- NbCu2 (I4/mmm): DFT-PBEsol enthalpy of formation 0.06 eV/atom